First-principles data

Compound & Space group & Theory & Volume-normalised absorption cross-section of a small spherical particle in water over 400–700 nm [μm²/μm³] & Volume-normalised absorption cross-section of a small spherical particle in water over 700–1350 nm [μm²/μm³] \\
\hline
tetragonal Y2RuF2 & I4/mmm & r2SCAN meta-GGA & 19 & 3.6 \\
orthorhombic Pt3In2Bi & Cmcm & r2SCAN meta-GGA & 18 & 4.8 \\
orthorhombic Sr2AgZn5 & Cmcm & r2SCAN meta-GGA & 22 & 3.6 \\
YNiGaGe2 & Cmmm & r2SCAN meta-GGA & 13 & 7.7 \\
monoclinic Sr2PdAl2 & C2/c & r2SCAN meta-GGA & 24 & 6.5 \\
YPd2AgGa2 & P-3m1 & r2SCAN meta-GGA & 32 & 3.7 \\
rhombohedral BaCa2MgAu4 & R-3m & r2SCAN meta-GGA & 28 & 4.8 \\
tetragonal Sr2Pd3ZnGe4 & P-4m2 & r2SCAN meta-GGA & 31 & 5.3 \\
Mg5Pt2 & Ibam & r2SCAN meta-GGA & 22 & 3.5 \\
tetragonal Ti4MnRh & P4/mmm & r2SCAN meta-GGA & 12 & 4.5 \\
cubic PdCuP & F-43m & r2SCAN meta-GGA & 40 & 1.3 \\
monoclinic ordered Hf0.5Ti1.5N & C2/m & r2SCAN meta-GGA & 15 & 5.6 \\